{"formula": "tetragonal HfIr4La2Si3", "sg": "P-4m2, No. 115", "xc": "r²SCAN", "E_form [eV per atom]": -1.08}
{"formula": "orthorhombic Co6Mn5Sb", "sg": "Immm, No. 71", "xc": "r²SCAN", "(ρλ)_max (worst transport axis) [×10⁻¹⁶ Ω m²]": 20.4, "spin polarization of the current [%]": 100}
{"formula": "tetragonal BiZr8", "sg": "I4/mmm, No. 139", "xc": "r²SCAN", "Zr-4d N(E_F) per eV per Zr atom": 1.07, "Bi-6s N(E_F) per eV per Bi atom": 0.038, "Bi-6p N(E_F) per eV per Bi atom": 0.25}
{"formula": "cubic ordered Ta0.5Nb0.5", "sg": "Pm-3m, No. 221", "xc": "r²SCAN", "real part ε_1 of the complex permittivity for 633 nm light": -3.0, "imaginary part of the dielectric function at 633 nm": 10}
{"formula": "orthorhombic ErGe2Ir", "sg": "Immm, No. 71", "xc": "r²SCAN", "plasma frequency [eV]": 3.36, "Fermi velocity v_F (rms) [×10⁵ m/s]": 5.39, "ρ·λ [×10⁻¹⁶ Ω m²]": 25.3, "ħω_p,min [eV]": 2.42, "ħω_p (max) [eV]": 4.64, "ρ × λ (best axis) [×10⁻¹⁶ Ω m²]": 13.4}
{"formula": "rhombohedral Cs2F12Pu3Rb", "sg": "R-3m, No. 166", "xc": "r2SCAN+U", "absolute local spin moment on Pu including SOC [Bohr magnetons]": 4.16, "net μ_spin (SOC) [μB per formula unit]": 14.57}
{"formula": "Ba2Al3Si2", "sg": "C2/m", "xc": "r²SCAN", "real part ε_1 of the complex permittivity for 633 nm light": 9.3, "imaginary part of the dielectric function at 633 nm": 17}
{"formula": "orthorhombic AlGaMgZr", "sg": "Pmmm, No. 47", "xc": "r²SCAN", "principal EFG component V_zz at the Mg site [×10²¹ V/m²]": 1.45, "η of the EFG at Mg": 0.48, "magnitude of the Mg quadrupole coupling constant [MHz]": 6.97, "highest nuclear quadrupole resonance frequency of magnesium [MHz]": 2.01, "principal EFG component V_zz at the Zr site [×10²¹ V/m²]": 0.92, "η of the EFG at Zr": 0.48}
{"formula": "orthorhombic Ga3Pt5Sr", "sg": "Cmcm, No. 63", "xc": "r²SCAN", "volume per atom [Å³/atom]": 18.5}
{"formula": "monoclinic Au5Mg4Pd", "sg": "C2/m, No. 12", "xc": "r²SCAN", "N(E_F) including spin-orbit coupling [per eV per atom]": 0.30}
{"formula": "Mo5Cr", "sg": "Cmmm", "xc": "r²SCAN", "elastic stiffness constant C11 [GPa]": 404, "elastic stiffness constant C12 [GPa]": 199, "elastic stiffness constant C13 [GPa]": 139, "elastic stiffness constant C22 [GPa]": 389, "elastic stiffness constant C23 [GPa]": 133, "elastic stiffness constant C33 [GPa]": 457}
{"formula": "orthorhombic Sc4Zn11Zr9", "sg": "Cmmm, No. 65", "xc": "r²SCAN", "average Bader charge of Sc [e]": 1.27, "average Bader charge of Zr [e]": 0.93, "average Bader charge of Zn [e]": -1.22}
{"formula": "hexagonal Se2SnV", "sg": "P-6m2, No. 187", "xc": "r²SCAN", "remark": "metallic, and in good metals electrons carry most of the heat", "B/G": 2.18, "longitudinal wave velocity [km s⁻¹]": 3.76, "speed of sound (transverse waves) [km s⁻¹]": 2.01, "Debye-averaged speed of sound [km s⁻¹]": 2.24, "Debye temperature θ_D [K]": 236, "minimum lattice thermal conductivity [W/(m K)]": 0.54}
{"formula": "monoclinic CeHo3S6", "sg": "P2_1/m, No. 11", "xc": "HSE06", "remark": "4f levels left out", "calculated band gap [eV]": 1.77}
{"formula": "WFe14Ge", "sg": "Cmmm", "xc": "r²SCAN", "electronic DOS at the Fermi energy [per eV per atom]": 0.59}
{"formula": "orthorhombic Au2Ge3La2", "sg": "Cmcm, No. 63", "xc": "r²SCAN", "electronic DOS at the Fermi energy [per eV per atom]": 0.25}
{"formula": "monoclinic Ag2Br8Th", "sg": "C2/m, No. 12", "xc": "r2SCAN+rVV10", "electron effective mass at 24° from [101] [mₑ]": 1.0, "electron effective mass at 3° from [10−1] [mₑ]": 35}
{"formula": "orthorhombic AuSe2", "sg": "Pma2, No. 28", "xc": "r²SCAN", "plasma frequency [eV]": 0.60, "Fermi velocity v_F (rms) [×10⁵ m/s]": 2.78, "ρ·λ [×10⁻¹⁶ Ω m²]": 422, "ħω_p,min [eV]": 0.55, "ħω_p (max) [eV]": 0.63, "ρ × λ (best axis) [×10⁻¹⁶ Ω m²]": 399}
{"formula": "tetragonal In2Rh3V", "sg": "P4/mmm, No. 123", "xc": "r²SCAN", "elastic stiffness constant C11 [GPa]": 277, "elastic stiffness constant C12 [GPa]": 107, "elastic stiffness constant C13 [GPa]": 166, "elastic stiffness constant C33 [GPa]": 229, "elastic stiffness constant C44 [GPa]": 92.8, "elastic stiffness constant C66 [GPa]": 70.1}
{"formula": "cubic Bi3O11Ru3", "sg": "Pn-3, No. 201", "xc": "r²SCAN", "O 2p electron count per atom (filled states)": 4.9, "O 2p-band center vs. E_F (occupied states) [eV]": -4.28}
{"formula": "rhombohedral Au2IrSc4Zn", "sg": "R-3m, No. 166", "xc": "r²SCAN", "(ρλ)_max (worst transport axis) [×10⁻¹⁶ Ω m²]": 15.2}
{"formula": "rhombohedral Pd3Zn4", "sg": "R-3m, No. 166", "xc": "r²SCAN", "colour parameter L*": 81, "a* value": 5, "b*": 3, "chroma in the CIE L*a*b* colour space": 5}
{"formula": "triclinic C13H14AgBF4N2S2", "sg": "P-1, No. 2", "xc": "r2SCAN+rVV10", "average Bader charge of Ag [e]": 0.60, "average Bader charge of B [e]": 2.51, "average Bader charge of C [e]": 0.12, "average Bader charge of N [e]": -1.30, "average Bader charge of H [e]": 0.08, "average Bader charge of S [e]": 0.12}
{"formula": "hexagonal Hf6IrTe2", "sg": "P-62m, No. 189", "xc": "r²SCAN", "unscreened Drude plasma frequency ħω_p [eV]": 3.51, "minimum unscreened ħω_p over polarizations [eV]": 1.77, "energy of the lowest plasmon mode [eV]": 19.11, "localized surface plasmon resonance quality factor −ε_1/ε_2 at 633 nm": 0.05, "solar absorptance α_s (opaque) [%]": 43, "T_vis of a 10 nm film [%]": 21}
{"formula": "orthorhombic BCoCr", "sg": "Fmmm, No. 69", "xc": "r²SCAN", "net spin moment [μB per atom]": 0.34}
{"formula": "orthorhombic GaPd5Y6", "sg": "Cmmm, No. 65", "xc": "r²SCAN", "Ga 4p electron count per atom (filled states)": 2.4, "Ga 4p-band center vs. E_F (occupied states) [eV]": -2.05}
{"formula": "cubic Cl6CuFr2In", "sg": "Fm-3m, No. 225", "xc": "r2SCAN+rVV10", "principal EFG component V_zz at the Fr site [×10²¹ V/m²]": 0.00, "principal EFG component V_zz at the Cu site [×10²¹ V/m²]": 0.00, "principal EFG component V_zz at the In site [×10²¹ V/m²]": 0.00, "principal EFG component V_zz at the Cl site [×10²¹ V/m²]": 15.4, "η of the EFG at Cl": 0.00, "magnitude of the Cl quadrupole coupling constant [MHz]": 30.5}
{"formula": "tetragonal BiCsMg4Sb2", "sg": "P4/mmm, No. 123", "xc": "r2SCAN+rVV10", "ab-plane hole mass [mₑ]": 1.4, "hole effective mass along the c axis [mₑ]": 0.52}
{"formula": "triclinic Cl8Hg2Pu", "sg": "P-1, No. 2", "xc": "HSE06", "calculated band gap [eV]": 2.10}
{"formula": "monoclinic AuCuO2", "sg": "C2/m, No. 12", "xc": "r²SCAN", "principal EFG component V_zz at the Cu site [×10²¹ V/m²]": -13.9, "η of the EFG at Cu": 0.12, "magnitude of the Cu quadrupole coupling constant [MHz]": 74.1, "highest nuclear quadrupole resonance frequency of copper [MHz]": 37.1, "principal EFG component V_zz at the O site [×10²¹ V/m²]": -9.03, "η of the EFG at O": 0.59}
{"formula": "RbCeCoO4", "sg": "P21/m", "xc": "r2SCAN+U", "energy above hull (E_hull) [meV/atom]": 134, "calculated density [g/cm3]": 4.90}
{"formula": "CaIr", "sg": "P63/mmc", "xc": "r²SCAN", "shear elastic modulus [GPa]": 38.2, "Young's modulus [GPa]": 99.6, "Poisson ratio": 0.30, "calculated density [g/cm3]": 7.96, "bulk modulus [GPa]": 76.2, "elastic anisotropy index Aᵁ": 2.4}